Calculated properties

| formula | space group | method | result |
|---|---|---|---|
| Cs2InAlF6 | Fm-3m | HSE06 | calculated band gap 5.43 eV |
| PbSbO$_{2}$Br | Cmcm, orthorhombic | r2SCAN+rVV10 | density-of-states mass of the electrons 0.32 mₑ; electron mass in the lightest direction 0.26 mₑ; electron mass in the heaviest direction 0.46 mₑ; electrons' distance to the next band at their edge 0.39 eV; density-of-states mass of the holes 4.37 mₑ; hole mass in the lightest direction 1.23 mₑ |
| Rb₃TbCl₆ | R3 | r²SCAN | volume 36.0 Å³ per atom |
| BaAgSeF | P4/nmm, tetragonal | r2SCAN+rVV10 | density 6.48 g/cm³; energy above competing phases -64 meV/atom; cohesive energy 4.55 eV/atom |